{"compound": "CsMnFeCl6", "space_group": "P-31m", "method": "MACE-MPA-0 (machine-learned potential)", "formation energy per atom [eV per atom]": -1.3}
{"compound": "BaGe2As2", "space_group": "P42mc", "method": "DFT (LDA)", "remark": "doubtful: it includes the strain energy of another functional's geometry", "formation energy per atom [eV per atom]": -0.5}
{"compound": "Hf2Mg2C", "space_group": "R-3m, no. 166", "method": "PET-MAD-S 1.6 (machine-learned potential)", "formation energy per atom [eV per atom]": -0.4}
{"compound": "ordered Hg0.75Zn0.25S", "space_group": "Amm2, no. 38", "system": "Imm2 order", "method": "DFT (r2SCAN)", "formation energy per atom [eV per atom]": -0.4}